Relaxed structures from a DFT study of the reaction SiH4(g) → SiH3* + H* (dissociative adsorption; SiH3 goes to the In atom and H to the N atom) at two top atoms that face each other across a trough (bare In and bare N) on clean InN(10-10)

They can include metastable forms and reference structures, such as a clean host or a free molecule. Learned potentials proposed many of the starting structures, and made any amorphous part.

A slab (H20In48N48Si), relaxed in r2SCAN+rVV10 with the first 48 atoms held:
117
Lattice="14.1508 0 0 0 11.4112 0 0 0 27.5" pbc="T T F"
H 0 5.147 6
H 3.538 5.147 6
H 7.075 5.147 6
H 10.613 5.147 6
H 0 10.852 6
H 3.538 10.852 6
H 7.075 10.852 6
H 10.613 10.852 6
H 0 2.487 6.701
H 3.538 2.487 6.701
H 7.075 2.487 6.701
H 10.613 2.487 6.701
H 0 8.193 6.701
H 3.538 8.193 6.701
H 7.075 8.193 6.701
H 10.613 8.193 6.701
In 0 0 7.658
In 3.538 0 7.658
In 7.075 0 7.658
In 10.613 0 7.658
N 0 2.165 7.658
N 3.538 2.165 7.658
N 7.075 2.165 7.658
N 10.613 2.165 7.658
In 0 5.706 7.658
In 3.538 5.706 7.658
In 7.075 5.706 7.658
In 10.613 5.706 7.658
N 0 7.87 7.658
N 3.538 7.87 7.658
N 7.075 7.87 7.658
N 10.613 7.87 7.658
In 1.769 2.853 8.68
In 5.307 2.853 8.68
In 8.844 2.853 8.68
In 12.382 2.853 8.68
N 1.769 5.018 8.68
N 5.307 5.018 8.68
N 8.844 5.018 8.68
N 12.382 5.018 8.68
In 1.769 8.558 8.68
In 5.307 8.558 8.68
In 8.844 8.558 8.68
In 12.382 8.558 8.68
N 1.769 10.723 8.68
N 5.307 10.723 8.68
N 8.844 10.723 8.68
N 12.382 10.723 8.68
N 1.771 2.131 10.703
N 5.307 2.13 10.701
N 8.839 2.132 10.705
N 12.381 2.129 10.703
In 1.769 5.655 10.737
In 5.306 5.655 10.736
In 8.844 5.653 10.737
In 12.382 5.655 10.737
N 1.768 7.835 10.703
N 5.306 7.835 10.702
N 8.846 7.834 10.702
N 12.383 7.835 10.703
In 1.771 11.363 10.737
In 5.306 11.364 10.734
In 8.844 11.364 10.736
In 12.383 11.361 10.738
In 0.001 2.844 11.695
In 3.542 2.848 11.7
In 7.069 2.848 11.705
In 10.611 2.844 11.696
In 3.537 8.548 11.695
In 7.076 8.546 11.693
In 0 8.552 11.696
In 10.614 8.551 11.695
N 0 4.998 11.766
N 3.538 5.002 11.766
N 7.075 5.001 11.766
N 10.613 4.997 11.766
N 0.002 10.705 11.769
N 3.541 10.702 11.77
N 7.073 10.701 11.765
N 10.612 10.705 11.768
N -0.001 2.115 13.78
N 3.539 2.12 13.771
N 7.067 2.118 13.782
N 10.611 2.115 13.781
N 0.002 7.822 13.78
N 3.541 7.821 13.78
N 7.073 7.82 13.779
N 10.613 7.82 13.779
In 0.002 5.666 13.882
In 3.547 5.661 13.883
In 7.064 5.659 13.884
In 10.611 5.665 13.881
In 0.003 11.372 13.886
In 3.538 11.379 13.877
In 7.08 11.376 13.868
In 10.613 11.371 13.885
In 1.771 3.001 14.539
In 8.839 2.999 14.544
In 12.381 3.001 14.545
In 1.771 8.706 14.545
In 5.307 8.708 14.541
In 8.843 8.703 14.542
In 12.383 8.704 14.546
In 5.301 2.981 14.611
N 1.772 5.02 14.82
N 5.306 5.016 14.836
N 8.841 5.019 14.82
N 12.382 5.021 14.822
N 1.775 10.727 14.83
N 5.311 10.733 14.844
N 8.84 10.724 14.827
N 12.383 10.724 14.825
H 5.058 1.764 16.409
H 6.982 0.338 16.914
Si 5.639 0.753 17.372
H 4.662 11.09 17.619
H 5.791 1.56 18.615

A slab (H20In48N48Si), relaxed in r2SCAN+rVV10 with the first 48 atoms held:
117
Lattice="14.1508 0 0 0 11.4112 0 0 0 27.5" pbc="T T F"
H 0 5.147 6
H 3.538 5.147 6
H 7.075 5.147 6
H 10.613 5.147 6
H 0 10.852 6
H 3.538 10.852 6
H 7.075 10.852 6
H 10.613 10.852 6
H 0 2.487 6.701
H 3.538 2.487 6.701
H 7.075 2.487 6.701
H 10.613 2.487 6.701
H 0 8.193 6.701
H 3.538 8.193 6.701
H 7.075 8.193 6.701
H 10.613 8.193 6.701
In 0 0 7.658
In 3.538 0 7.658
In 7.075 0 7.658
In 10.613 0 7.658
N 0 2.165 7.658
N 3.538 2.165 7.658
N 7.075 2.165 7.658
N 10.613 2.165 7.658
In 0 5.706 7.658
In 3.538 5.706 7.658
In 7.075 5.706 7.658
In 10.613 5.706 7.658
N 0 7.87 7.658
N 3.538 7.87 7.658
N 7.075 7.87 7.658
N 10.613 7.87 7.658
In 1.769 2.853 8.68
In 5.307 2.853 8.68
In 8.844 2.853 8.68
In 12.382 2.853 8.68
N 1.769 5.018 8.68
N 5.307 5.018 8.68
N 8.844 5.018 8.68
N 12.382 5.018 8.68
In 1.769 8.558 8.68
In 5.307 8.558 8.68
In 8.844 8.558 8.68
In 12.382 8.558 8.68
N 1.769 10.723 8.68
N 5.307 10.723 8.68
N 8.844 10.723 8.68
N 12.382 10.723 8.68
N 1.77 2.129 10.703
N 5.304 2.131 10.704
N 8.844 2.13 10.703
N 12.384 2.13 10.703
In 1.769 5.654 10.737
In 5.306 5.654 10.737
In 8.844 5.655 10.737
In 12.382 5.654 10.737
N 1.768 7.835 10.702
N 5.308 7.834 10.702
N 8.844 7.835 10.703
N 12.381 7.835 10.702
In 1.767 11.362 10.736
In 5.307 11.363 10.736
In 8.844 11.361 10.737
In 12.383 11.362 10.738
In 0.004 2.844 11.702
In 3.535 2.844 11.704
In 7.074 2.845 11.696
In 10.614 2.845 11.695
In 3.538 8.549 11.692
In -0.001 8.551 11.694
In 7.076 8.552 11.695
In 10.613 8.551 11.696
N 0 4.997 11.765
N 3.538 4.998 11.766
N 7.075 4.998 11.767
N 10.613 4.999 11.767
N 0.001 10.705 11.77
N 3.537 10.703 11.765
N 7.074 10.705 11.768
N 10.614 10.704 11.768
N 0.004 2.116 13.781
N 3.534 2.118 13.785
N 7.073 2.115 13.782
N 10.612 2.115 13.779
N 3.539 7.819 13.774
N 7.077 7.822 13.778
N 10.613 7.822 13.78
N 14.147 7.82 13.776
In 0.005 5.664 13.879
In 3.531 5.663 13.881
In 7.075 5.667 13.882
In 10.614 5.666 13.883
In 0.003 11.373 13.887
In 3.535 11.372 13.873
In 7.073 11.372 13.884
In 10.614 11.373 13.884
In 5.304 3.005 14.545
In 8.843 3.001 14.543
In 12.383 3 14.541
In 1.768 8.7 14.536
In 5.306 8.704 14.54
In 8.845 8.708 14.544
In 12.382 8.708 14.544
In 1.764 2.998 14.586
N 1.768 5.028 14.833
N 5.305 5.024 14.825
N 8.844 5.021 14.825
N 12.384 5.02 14.824
N 1.772 10.718 14.835
N 5.302 10.724 14.828
N 8.843 10.727 14.827
N 12.383 10.727 14.83
H 1.781 1.931 16.571
H 3.774 0.571 16.857
Si 2.967 1.653 17.458
H 3.747 2.916 17.511
H 2.427 1.308 18.792

A slab (H20In48N48Si), relaxed in r2SCAN+rVV10 with the first 48 atoms held:
117
Lattice="14.1508 0 0 0 11.4112 0 0 0 27.5" pbc="T T F"
H 0 5.147 6
H 3.538 5.147 6
H 7.075 5.147 6
H 10.613 5.147 6
H 0 10.852 6
H 3.538 10.852 6
H 7.075 10.852 6
H 10.613 10.852 6
H 0 2.487 6.701
H 3.538 2.487 6.701
H 7.075 2.487 6.701
H 10.613 2.487 6.701
H 0 8.193 6.701
H 3.538 8.193 6.701
H 7.075 8.193 6.701
H 10.613 8.193 6.701
In 0 0 7.658
In 3.538 0 7.658
In 7.075 0 7.658
In 10.613 0 7.658
N 0 2.165 7.658
N 3.538 2.165 7.658
N 7.075 2.165 7.658
N 10.613 2.165 7.658
In 0 5.706 7.658
In 3.538 5.706 7.658
In 7.075 5.706 7.658
In 10.613 5.706 7.658
N 0 7.87 7.658
N 3.538 7.87 7.658
N 7.075 7.87 7.658
N 10.613 7.87 7.658
In 1.769 2.853 8.68
In 5.307 2.853 8.68
In 8.844 2.853 8.68
In 12.382 2.853 8.68
N 1.769 5.018 8.68
N 5.307 5.018 8.68
N 8.844 5.018 8.68
N 12.382 5.018 8.68
In 1.769 8.558 8.68
In 5.307 8.558 8.68
In 8.844 8.558 8.68
In 12.382 8.558 8.68
N 1.769 10.723 8.68
N 5.307 10.723 8.68
N 8.844 10.723 8.68
N 12.382 10.723 8.68
N 1.788 2.136 10.709
N 5.307 2.132 10.697
N 8.825 2.136 10.709
N 12.382 2.129 10.705
In 8.85 5.65 10.732
In 1.763 5.65 10.733
In 5.307 5.653 10.731
In 12.382 5.651 10.737
N 1.763 7.835 10.701
N 5.307 7.838 10.704
N 8.85 7.835 10.701
N 12.382 7.835 10.703
In 1.772 11.373 10.735
In 5.307 11.376 10.723
In 8.841 11.373 10.735
In 12.382 11.363 10.741
In 0.009 2.838 11.698
In 10.604 2.838 11.698
In 3.567 2.854 11.739
In 7.046 2.854 11.739
N 3.533 5.007 11.743
N 7.08 5.007 11.743
In 3.531 8.54 11.685
In 7.082 8.54 11.685
In 10.615 8.553 11.694
In 14.149 8.553 11.695
N 10.615 4.993 11.763
N 14.149 4.993 11.763
N 0.007 10.707 11.774
N 3.555 10.695 11.776
N 7.059 10.695 11.776
N 10.606 10.707 11.774
In 3.493 0.02 13.826
In 7.12 0.02 13.827
N 0 2.11 13.786
N 3.581 2.15 13.794
N 7.032 2.15 13.794
N 10.613 2.11 13.786
N 0 7.815 13.777
N 3.506 7.797 13.767
N 7.107 7.797 13.767
N 10.614 7.815 13.777
In 3.549 5.604 13.864
In 7.064 5.604 13.863
In 0.004 5.654 13.879
In 10.609 5.654 13.878
In 0 11.371 13.894
In 10.613 11.371 13.894
In 1.787 2.984 14.544
In 8.826 2.984 14.544
In 12.382 3.001 14.546
In 5.307 8.5 14.526
In 1.757 8.7 14.547
In 8.856 8.7 14.546
In 12.382 8.692 14.547
N 1.767 5.008 14.815
N 5.307 5.004 14.787
N 8.846 5.008 14.815
N 12.382 5.022 14.821
N 1.79 10.721 14.834
N 5.307 10.65 14.795
N 8.823 10.721 14.834
N 12.382 10.712 14.83
In 5.306 2.92 14.981
H 5.304 1.98 16.457
Si 5.306 10.601 16.53
H 5.308 9.08 16.833
H 4.075 11.095 17.186
H 6.534 11.099 17.189

A slab (H20In48N48Si), relaxed in r2SCAN+rVV10 with the first 48 atoms held:
117
Lattice="14.1508 0 0 0 11.4112 0 0 0 27.5" pbc="T T F"
H 0 5.147 6
H 3.538 5.147 6
H 7.075 5.147 6
H 10.613 5.147 6
H 0 10.852 6
H 3.538 10.852 6
H 7.075 10.852 6
H 10.613 10.852 6
H 0 2.487 6.701
H 3.538 2.487 6.701
H 7.075 2.487 6.701
H 10.613 2.487 6.701
H 0 8.193 6.701
H 3.538 8.193 6.701
H 7.075 8.193 6.701
H 10.613 8.193 6.701
In 0 0 7.658
In 3.538 0 7.658
In 7.075 0 7.658
In 10.613 0 7.658
N 0 2.165 7.658
N 3.538 2.165 7.658
N 7.075 2.165 7.658
N 10.613 2.165 7.658
In 0 5.706 7.658
In 3.538 5.706 7.658
In 7.075 5.706 7.658
In 10.613 5.706 7.658
N 0 7.87 7.658
N 3.538 7.87 7.658
N 7.075 7.87 7.658
N 10.613 7.87 7.658
In 1.769 2.853 8.68
In 5.307 2.853 8.68
In 8.844 2.853 8.68
In 12.382 2.853 8.68
N 1.769 5.018 8.68
N 5.307 5.018 8.68
N 8.844 5.018 8.68
N 12.382 5.018 8.68
In 1.769 8.558 8.68
In 5.307 8.558 8.68
In 8.844 8.558 8.68
In 12.382 8.558 8.68
N 1.769 10.723 8.68
N 5.307 10.723 8.68
N 8.844 10.723 8.68
N 12.382 10.723 8.68
N 1.792 2.138 10.714
N 5.306 2.132 10.698
N 8.827 2.135 10.709
N 12.382 2.131 10.706
In 1.762 5.649 10.732
In 8.851 5.649 10.731
In 5.306 5.651 10.731
In 12.381 5.651 10.737
N 1.762 7.834 10.7
N 5.305 7.837 10.703
N 8.852 7.834 10.699
N 12.382 7.835 10.703
In 1.771 11.375 10.735
In 5.307 11.377 10.724
In 8.843 11.373 10.735
In 12.382 11.364 10.741
In 0.009 2.84 11.699
In 7.048 2.85 11.741
In 10.603 2.839 11.701
N 3.531 5 11.739
N 7.081 5.002 11.737
In 3.529 8.546 11.678
In 7.084 8.542 11.678
In 10.616 8.553 11.696
In 14.148 8.553 11.695
In 3.572 2.849 11.75
N 10.615 4.994 11.765
N 14.148 4.995 11.764
N 0.007 10.708 11.774
N 3.553 10.701 11.778
N 7.06 10.696 11.774
N 10.607 10.707 11.775
In 3.491 0.013 13.838
In 7.123 0.014 13.83
N 0.001 2.114 13.788
N 3.595 2.149 13.822
N 7.025 2.147 13.796
N 10.61 2.114 13.79
N -0.001 7.817 13.778
N 3.502 7.802 13.758
N 7.111 7.798 13.757
N 10.612 7.815 13.778
In 3.541 5.614 13.851
In 7.07 5.609 13.852
In 0.002 5.657 13.879
In 10.605 5.654 13.881
In 10.615 11.375 13.896
In 14.147 11.374 13.894
In 1.788 2.986 14.548
In 12.381 3.004 14.548
In 5.308 8.499 14.516
In 1.756 8.707 14.544
In 8.855 8.706 14.543
In 12.38 8.692 14.548
In 8.818 2.978 14.557
N 1.766 5.01 14.812
N 5.303 5.039 14.773
N 8.842 5.005 14.815
N 12.38 5.025 14.822
N 5.308 10.603 14.752
N 1.782 10.728 14.84
N 8.829 10.726 14.838
N 12.382 10.712 14.831
In 5.311 2.947 15
H 5.307 10.892 15.732
Si 5.692 1.954 17.361
H 5.32 0.515 17.518
H 7.159 2.017 17.638
H 5.002 2.688 18.455

A slab (H20In48N48Si), relaxed in r2SCAN+rVV10 with the first 48 atoms held:
117
Lattice="14.1508 0 0 0 11.4112 0 0 0 27.5" pbc="T T F"
H 0 5.147 6
H 3.538 5.147 6
H 7.075 5.147 6
H 10.613 5.147 6
H 0 10.852 6
H 3.538 10.852 6
H 7.075 10.852 6
H 10.613 10.852 6
H 0 2.487 6.701
H 3.538 2.487 6.701
H 7.075 2.487 6.701
H 10.613 2.487 6.701
H 0 8.193 6.701
H 3.538 8.193 6.701
H 7.075 8.193 6.701
H 10.613 8.193 6.701
In 0 0 7.658
In 3.538 0 7.658
In 7.075 0 7.658
In 10.613 0 7.658
N 0 2.165 7.658
N 3.538 2.165 7.658
N 7.075 2.165 7.658
N 10.613 2.165 7.658
In 0 5.706 7.658
In 3.538 5.706 7.658
In 7.075 5.706 7.658
In 10.613 5.706 7.658
N 0 7.87 7.658
N 3.538 7.87 7.658
N 7.075 7.87 7.658
N 10.613 7.87 7.658
In 1.769 2.853 8.68
In 5.307 2.853 8.68
In 8.844 2.853 8.68
In 12.382 2.853 8.68
N 1.769 5.018 8.68
N 5.307 5.018 8.68
N 8.844 5.018 8.68
N 12.382 5.018 8.68
In 1.769 8.558 8.68
In 5.307 8.558 8.68
In 8.844 8.558 8.68
In 12.382 8.558 8.68
N 1.769 10.723 8.68
N 5.307 10.723 8.68
N 8.844 10.723 8.68
N 12.382 10.723 8.68
N 1.788 2.136 10.709
N 5.307 2.132 10.697
N 8.825 2.136 10.709
N 12.382 2.129 10.705
In 1.763 5.65 10.733
In 5.306 5.654 10.731
In 8.85 5.651 10.733
In 12.381 5.651 10.737
N 1.764 7.836 10.701
N 5.306 7.838 10.703
N 8.849 7.836 10.701
N 12.382 7.835 10.703
In 1.772 11.373 10.736
In 5.307 11.376 10.723
In 8.841 11.373 10.736
In 12.382 11.363 10.741
In 0.009 2.838 11.698
In 10.604 2.838 11.698
In 3.567 2.855 11.738
In 7.046 2.856 11.738
N 3.534 5.007 11.743
N 7.08 5.008 11.744
In 3.532 8.539 11.687
In 7.08 8.54 11.687
In 10.615 8.553 11.694
In 14.149 8.553 11.695
N 10.615 4.993 11.763
N 14.149 4.993 11.763
N 0.007 10.707 11.774
N 3.555 10.694 11.774
N 7.059 10.695 11.776
N 10.606 10.707 11.775
In 3.492 0.021 13.822
In 7.122 0.021 13.826
N -0.001 2.11 13.785
N 3.579 2.15 13.792
N 7.035 2.15 13.792
N 10.613 2.11 13.785
N 0 7.816 13.777
N 3.509 7.798 13.768
N 7.103 7.799 13.77
N 10.614 7.816 13.776
In 3.551 5.604 13.865
In 7.062 5.605 13.865
In 0.004 5.656 13.879
In 10.609 5.656 13.879
In 0 11.371 13.895
In 10.612 11.372 13.896
In 1.786 2.984 14.542
In 8.827 2.987 14.541
In 12.382 3.002 14.546
In 5.306 8.505 14.537
In 1.759 8.699 14.546
In 8.855 8.7 14.545
In 12.382 8.691 14.548
N 1.767 5.008 14.814
N 5.306 4.998 14.789
N 8.846 5.01 14.815
N 12.382 5.023 14.819
N 1.79 10.721 14.832
N 5.307 10.659 14.793
N 8.823 10.721 14.835
N 12.382 10.711 14.83
In 5.307 2.915 14.979
H 5.31 1.96 16.447
Si 5.289 10.61 16.529
H 5.256 9.084 16.821
H 4.063 11.125 17.178
H 6.522 11.075 17.204
